DFT results

HISS gives a slab cut parallel to the (010) plane of Ga2PAs (~14 Å slab cut parallel to the {11-20} planes of the hexagonal parent structure) an ionisation energy of 5.52 eV. N12 predicts that a (010)-oriented surface of NiVGe (P21/m) (12.1 Å thin film) has a work function φ of 4.30 eV.